Calculated properties

## polar orthorhombic (Pca21) ZrO2 with La on 12.5% of the cation sites and Mo on 6.25% of the cation sites, stress-free, one quasi-random Zr26La4Mo2O64 cell
r2SCAN+rVV10 results
ECN(La): 6.8
average bond distance of La to its bonded neighbors: 2.388 Å
ECN(Zr): 6.4
average bond distance of Zr to its bonded neighbors: 2.144 Å
ECN(Mo): 4.7
average bond distance of Mo to its bonded neighbors: 1.876 Å

## polar orthorhombic (Pca21) ZrO2 with La on 9.38% of the cation sites and V on 9.38% of the cation sites, stress-free, one quasi-random Zr26La3V3O64 cell
r2SCAN+rVV10 results
remark: the polar phase is strongly distorted
ECN(La): 6.8
average bond distance of La to its bonded neighbors: 2.391 Å
ECN(Zr): 6.2
average bond distance of Zr to its bonded neighbors: 2.131 Å
ECN(V): 4.4
average bond distance of V to its bonded neighbors: 1.805 Å

## La:HfO2 in the non-polar Pbcn phase, with La on 6.25% of cation sites and compensating V_O on 1.56% of O sites, epitaxial constraint: polar phase (111), biaxial strain +1%, orientation of lowest energy for this phase, 1 SQS, Hf30La2O63
r2SCAN+rVV10 results
ECN(La): 6.7
average bond distance of La to its bonded neighbors: 2.410 Å
ECN(Hf): 5.9
average bond distance of Hf to its bonded neighbors: 2.093 Å
ECN(O): 2.9
average bond distance of O to its bonded neighbors: 2.102 Å

## antipolar orthorhombic (Pbca) ZrO2 with La on 6.25% of the cation sites and F on 3.12% of the anion sites, stress-free, one quasi-random Zr30La2O62F2 cell
r2SCAN+rVV10 results
ECN(La): 7.0
average bond distance of La to its bonded neighbors: 2.375 Å
ECN(Zr): 6.8
average bond distance of Zr to its bonded neighbors: 2.152 Å
ECN(O): 3.4
average bond distance of O to its bonded neighbors: 2.156 Å

## tetragonal (P42/nmc) HfO2 with La on 9.38% of the cation sites and V on 9.38% of the cation sites, stress-free, one quasi-random Hf26La3V3O64 cell
r2SCAN+rVV10 results
remark: the tetragonal cell is distorted, and is tetragonal only on average
ECN(La): 7.7
average bond distance of La to its bonded neighbors: 2.425 Å
ECN(Hf): 6.4
average bond distance of Hf to its bonded neighbors: 2.127 Å
ECN(V): 4.0
average bond distance of V to its bonded neighbors: 1.752 Å